Simulation summary

crystal	system	functional	remark	result
WF$_6$ on AlN(0001), top Al atoms three-quarters NH$_2$-terminated and one-quarter NH$_3$-terminated	undissociated, 1.00 molecules/nm²	r²SCAN+rVV10	the gap nearly closes, so it's sensitive to the cell and method; the slab has an unscreened polarization field	surface deformation energy 0.00 eV; E$_{def}$(adsorbate) 0.00 eV; interaction energy (E$_{int}$) of the distorted fragments, adsorbate and surface -0.34 eV; adsorption energy contribution from nonlocal vdW correlation -0.22 eV
amorphous InGaZnO4 of low density (4.75 g/cm³)	O atom (bonded to 1 In and 2 Ga; 3.15 Å from the defect) at interstitial H (charge -1; as a hydroxyl; nearest metals Zn at 2.4 Å, Zn at 2.4 Å, Zn at 2.5 Å, Zn at 2.5 Å and Ga at 2.6 Å)	r2SCAN meta-GGA	such values missed their lab check; a learned potential made the glass; it may ionize in a larger cell; metals trap two of the electrons, and in HSE06 such forms are almost never as stable as charge +1	¹⁷O NMR quadrupolar coupling parameter C_Q 3.95 MHz; asymmetry parameter η of the electric field gradient tensor 0.03
isolated neutral Sb–Sb atom pair	CM-frame energies, classical scattering off the repulsive wall of the lowest electronic state found	scalar-relativistic ωB97M-V	not checked against measurements	diffusion cross section at 100 eV 5.66 Å²; diffusion cross section at 300 eV 3.69 Å²; diffusion cross section at 1000 eV 2.11 Å²; diffusion cross section at 3000 eV 1.13 Å²
polar orthorhombic (Pca21) HfO$_2$ with Y on 6.25% of the cation sites and compensating vacancies on 1.56% of the O sites	(001) film with ε$_{xx}$ = ε$_{yy}$ = +2% in the film plane, one quasirandom Hf$_{30}$Y$_2$O$_{63}$ supercell, monodomain, index 1 for the long axis, index 3 for the polarization direction relative to fluorite	r2SCAN meta-GGA	not checked against measurements	stiffness tensor element c$_{11}$ 203 GPa; stiffness tensor element c$_{22}$ 360 GPa; stiffness tensor element c$_{33}$ 353 GPa; stiffness tensor element c$_{23}$ 105 GPa; stiffness tensor element c$_{13}$ 54 GPa; stiffness tensor element c$_{12}$ 59 GPa
gas-phase dissociative ionization e⁻ + GaMe(OSiH3) → GaMe + SiH3O⁺ (rearranged) + 2 e⁻	-	r²SCAN-D4//ωB97X-D3(BJ)	not checked against measurements	0 K thermochemical limit for the reaction 9.60 eV
NH2 adsorbed on Rh(111) precovered with 6.0 NH per nm²	1.01 nm² cell	RPBE//rev-vdW-DF2	the same calculation in rev-vdW-DF2 missed its lab check on clean surfaces	formation energy relative to NH$_3$(g) and H$_2$(g) 0.59 eV; change in adsorbate binding energy from the clean surface (positive = weakened, negative = strengthened) 0.51 eV
interstitial Pd inside the layer in free-standing monolayer 2H-MoS2	-	rev-vdW-DF2	the same atoms are lower as another defect; not checked against measurements	defect formation energy in the neutral charge state, with the Pd chemical potential set by fcc Pd 6.83 eV
gaseous Nb(OEt)4⁻	singlet, anion of: tetraethoxoniobium	r²SCAN-D4//ωB97X-D3(BJ)	-	relative electronic energy of the triplet (singlet = 0) 0.41 eV
SiO$_2$ (amorphous, 4.1 surface OH per nm²)	Si atom (in Cl2Si; bonded to 2 Cl, and to O and Si of the surface) of reacted SiCl2 (inserted into a surface Si-O bond), adsorbate coverage of 0.69 per nm²	r²SCAN+rVV10	one small patch, and a learned potential made the glass; the surface is metastable, as it has a lower form; other products may be lower	length of the shortest silicon–chlorine bond 2.04 Å; longest Si-Cl bond distance 2.05 Å; adsorbate–substrate bond distance d(Si–O) 1.64 Å; silicon–silicon bond length to the surface 2.40 Å; vertical distance above the highest heavy atom of the adsorbate-free surface -1.2 Å
pre-reaction complex of the gas-phase protolysis WOF$_4$ + HCOOH → WO(HCOO)F$_3$ + HF	spin-zero state	ωB97X-D3(BJ)	-	hydrogen–fluorine distance for the bond that the reaction forms 1.72 Å; H–F Mayer BO (bond made in the reaction) 0.07
a-Si$_3$N$_4$	reaction Si-N + H2 → Si-H + H-N of one molecule with one Si-N bond, at one 1.66 Å bond picked for a low transition state and for a low product, with the attacked Si bonded to 4 N, and the leaving N to 2 Si at an angle of 113° to the bond, in the product	r²SCAN+rVV10	a learned potential made the glass; the attacked bond doesn't fully break	QTAIM charge of the attacked Si center 3.02 e; net atomic charge of the leaving N from Bader analysis -1.94 e; Bader charge on the attacking H atom of the molecule -0.68 e; QTAIM charge of the transferred H atom 0.43 e
amorphous In-Ga-Zn oxide (In:Ga:Zn = 2:1:3)	In atom (bonded to 5 O; 3.08 Å from the defect) (the higher in coupling of 2 such) at an O vacancy holding one H (charge -1; as H on metal; the missing O was bonded to 1 In, 2 Ga and 1 Zn; nearest metals Ga at 1.3 Å, In at 1.7 Å, Zn at 2.7 Å, Ga at 3.1 Å and Zn at 3.3 Å)	LAK on r²SCAN geometries	such values missed their lab check, which had only other elements; a learned potential made the glass; metals trap two of the electrons, and in HSE06 such forms are almost never as stable as charge +1	C_Q (e²qQ/h) of ¹¹⁵In 182 MHz